Computed values

| compound | symmetry | system | method | remark | result |
|---|---|---|---|---|---|
| diamond cubic Si | - | (Ga(Si) + Fe(i)) complex, charge 0, spin 3/2, about C3v symmetry, nucleus: Si with 3 Si at 2.35 to 2.39 Å, 1 Ga at 2.44 Å and 1 Fe at 2.69 Å, 2.69 Å from the atom with the most spin, mean of 3 alike | r2SCAN on HSE06 geometries | the isotropic part lacks core polarization | isotropic ²⁹Si hyperfine coupling a -10.7 MHz; axial ²⁹Si hyperfine coupling b (A∥ = a + 2b) -1.50 MHz |
| TiO2 (anatase, (101) surface, no adsorbates) | - | ordered monolayer of the thiol C11H24S (R-SH → RS* + H*, R = undecyl, H* on a surface anion), 2.58 × 10¹⁴ molecules/cm², 1 per cell | BEEF-vdW on rev-vdW-DF2 geometries | this kind of calculation missed its lab check; such changes were mostly too negative; protons moved, so the layer isn't quite the equation's product | change in work function on coating (the step in the vacuum level, with no band bending) -1.31 eV |
| the gas-phase reaction MoF6 + Si(CH3)(OSiH3)3 → Mo(CH3)F5 + SiF(OSiH3)3 | - | second reactant: a molecular model of a methyl; surface modeled: a low-k organosilicate | PBE0-D3(BJ)//ωB97X-D3(BJ) | not checked against measurements | reaction enthalpy at 298 K -17.8 kJ/mol |
| the gas-phase reaction MoOF4 + SiH3OSiOSiH3 → MoO(SiF(OSiH3)2)F3 | - | second reactant: a molecular model of a twofold Si, which is a silylene; surface modeled: silica | ωB97M-V//ωB97X-D3(BJ) | not checked against measurements | reaction enthalpy at 298 K -202.4 kJ/mol; Gibbs energy of reaction at 100 °C and 1 bar -140.3 kJ/mol; Gibbs energy of reaction at 200 °C and 1 bar -122.9 kJ/mol; Gibbs energy of reaction at 300 °C and 1 bar -105.6 kJ/mol; Gibbs energy of reaction at 400 °C and 1 bar -88.3 kJ/mol |
| OH-terminated amorphous HfO2 (6.7 OH nm⁻²) | - | C atom (bonded to 3 H and N; one of 8 alike) of intact adsorbed Sn(NMe2)4, at a coverage of 0.84/nm² | r2SCAN ΔSCF on r2SCAN+rVV10 geometries | its lab check passed, but had no case like this; one small patch, and a learned potential made the glass; at best metastable, as a reacted form is lower; a bond of the surface opens | core-level C 1s binding energy (from the vacuum level of the adsorbate-free surface, calibrated to one measured line) 290.44 eV |
| beta-Si3N4 | - | (Si(N) + V(N)) complex, net charge -2, at the N lattice position having 3 Si atoms 1.73 to 1.74 Å away | r2SCAN meta-GGA | such values missed their lab check | initial-state N 1s binding-energy shift from the perfect crystal (one atom 2.7 Å from the defect's centre) -1.82 eV; initial-state N 1s binding-energy shift from the perfect crystal (one atom 2.8 Å from the defect's centre) -0.85 eV; initial-state N 1s binding-energy shift from the perfect crystal (one atom 2.9 Å from the defect's centre) -1.45 eV; initial-state N 1s binding-energy shift from the perfect crystal (one atom 3.3 Å from the defect's centre, the 3rd highest in value of 3 sorts there) -1.26 eV; initial-state N 1s binding-energy shift from the perfect crystal (one atom 3.3 Å from the defect's centre, the 2nd highest in value of 3 sorts there) -1.08 eV; initial-state N 1s binding-energy shift from the perfect crystal (one atom 3.3 Å from the defect's centre, the highest in value of 3 sorts there) -0.85 eV |
| solid Sn(S2CNEt2)2(Me)2 | - | molecular solid crystallizing in C2/c, primitive cell containing 6 formula units | r2SCAN+rVV10//rev-vdW-DF2 | the same calculation in rev-vdW-DF2 missed its lab check on differences between like compounds; melting and decomposition are ignored | log10 of the vapor pressure in Pa (25 °C) -7.2; log10 of the vapor pressure in Pa (150 °C) 0.3; log10 of the vapor pressure in Pa (200 °C) 2.1; log10 of the vapor pressure in Pa (250 °C) 3.6; sublimation temperature at a vapor pressure of 1 Torr 473 K |
| B4C | Cm | P(i) | r2SCAN with HSE06 band edges | a lower state may be missing; the host's gap may be too narrow | transition level above valence band (0/-1) 2.08 eV; transition level below conduction band (0/-1) 1.72 eV |